{"formula": "Al2In2STe3", "sg": "P3m1, no. 156", "xc": "r2SCAN+D3(BJ)", "hole effective mass m_h* harmonically averaged over directions [m₀]": 0.298}
{"formula": "Cs2NiBrCl5", "sg": "I4mm", "case": "+2.4% biaxial strain in the (001) plane", "xc": "HSE06", "remark": "doubtful", "hole effective mass m_h* harmonically averaged over directions [m₀]": 1.941}
{"formula": "n-butane (C4H10)", "case": "biaxially strained by -2.4% in the (001) plane", "xc": "MGGAC", "remark": "doubtful", "hole effective mass m_h* harmonically averaged over directions [m₀]": 3.019}
{"formula": "Sc2S3", "sg": "Fddd", "case": "+2.4% biaxial strain in the (001) plane", "xc": "PBEsol", "hole effective mass m_h* harmonically averaged over directions [m₀]": 0.406, "strain energy [meV atom⁻¹]": 8.935, "average in-plane stress (σ_xx + σ_yy)/2 (tensile > 0) [GPa]": 2.794}
{"formula": "Mg2Cd4SeTe5", "sg": "Cm, no. 8", "xc": "N12", "hole effective mass m_h* harmonically averaged over directions [m₀]": 0.234}
{"formula": "Mg3Cd2S3Se2", "sg": "Imm2, no. 44", "case": "biaxially strained by +1.6% in the (010) plane, cell otherwise fixed", "xc": "optB88-vdW", "hole effective mass m_h* harmonically averaged over directions [m₀]": 0.504}
{"formula": "post-aragonite CaCO3", "xc": "HSE06", "remark": "doubtful", "hole effective mass m_h* harmonically averaged over directions [m₀]": 1.399}
{"formula": "BiMn2Na3O6", "sg": "C2, no. 5", "case": "biaxially strained by +1.5% in the (001) plane", "xc": "PBEsol", "remark": "doubtful", "hole effective mass m_h* harmonically averaged over directions [m₀]": 1.771}
{"formula": "lithium niobite (NbLiO2)", "case": "uniaxially strained by -3% along [1-100]", "xc": "r²SCAN", "hole effective mass m_h* harmonically averaged over directions [m₀]": 0.698, "strain energy [meV atom⁻¹]": 12.22, "axial stress under uniaxial loading (tensile positive) [GPa]": -13.54}
{"formula": "alpha-AgGaO2", "sg": "R-3m", "case": "-0.8% uniaxial strain along [0001]", "xc": "WC", "remark": "doubtful", "hole effective mass m_h* harmonically averaged over directions [m₀]": 0.682}
{"formula": "C12H36Cl12O6S6Tc3", "sg": "P-1", "case": "at 3 GPa", "xc": "BEEF-vdW", "remark": "doubtful", "hole effective mass m_h* harmonically averaged over directions [m₀]": 5.271}
{"formula": "C30H36Br2N2O4", "sg": "P-1, no. 2", "xc": "vdW-DF2", "hole effective mass m_h* harmonically averaged over directions [m₀]": 3.522}
{"formula": "urea (CH4N2O)", "sg": "P-42_1m, no. 113", "case": "pressure: 1 GPa", "xc": "rVV10", "hole effective mass m_h* harmonically averaged over directions [m₀]": 4.595}
{"formula": "In2Ga3AlAs6", "sg": "C222", "case": "-1.5% biaxial strain in the (001) plane", "xc": "PBEsol", "remark": "doubtful: the gap is so narrow that the bands may be inverted", "hole effective mass m_h* harmonically averaged over directions [m₀]": 0.060}
{"formula": "AuCl3", "sg": "P2_1/c, no. 14", "case": "pressure: 8 GPa", "xc": "TM", "hole effective mass m_h* harmonically averaged over directions [m₀]": 1.015}
{"formula": "C18H12N4", "sg": "P-1, no. 2", "case": "biaxially strained by -1.5% in the (001) plane", "xc": "r2SCAN+D3(BJ)", "remark": "doubtful", "hole effective mass m_h* harmonically averaged over directions [m₀]": 0.721}
{"formula": "F", "sg": "I-43m, no. 217", "xc": "mBEEF", "remark": "doubtful", "hole effective mass m_h* harmonically averaged over directions [m₀]": 6.994}
{"formula": "PbRhZrLi", "sg": "F-43m, no. 216", "xc": "revTPSS", "remark": "doubtful", "hole effective mass m_h* harmonically averaged over directions [m₀]": 0.906}
{"formula": "PbGeSi4N8", "sg": "I-4, no. 82", "case": "[100], [001] shear strain component = +1.5%", "xc": "PBEsol", "remark": "doubtful", "hole effective mass m_h* harmonically averaged over directions [m₀]": 1.410}
{"formula": "moganite (SiO2)", "case": "uniaxially strained by -3% along [100]", "xc": "MGGAC", "remark": "doubtful", "hole effective mass m_h* harmonically averaged over directions [m₀]": 3.290}
{"formula": "C10H10O2S2", "sg": "C2/c, no. 15", "case": "biaxially strained by +1.5% in the (010) plane", "xc": "rVV10", "remark": "doubtful", "hole effective mass m_h* harmonically averaged over directions [m₀]": 3.353}
{"formula": "NiLuLiSi", "sg": "F-43m, no. 216", "xc": "SCAN", "hole effective mass m_h* harmonically averaged over directions [m₀]": 0.325}
{"formula": "6H-SiC", "case": "[1-100], [11-20] shear strain component = +0.75%", "measured": "SiC (6H, P63mc): hole mass 1 m_e (p-type, Hall measurements)", "xc": "PBEsol", "hole effective mass m_h* harmonically averaged over directions [m₀]": 0.756, "median photon energy of the optical transitions [eV]": 7.185, "strain energy [meV atom⁻¹]": 0.354, "shearing stress [GPa]": 1.412}
{"formula": "Li4CaP2", "sg": "R-3m, no. 166", "xc": "PBEsol", "hole effective mass m_h* harmonically averaged over directions [m₀]": 0.405, "median photon energy of the optical transitions [eV]": 3.873}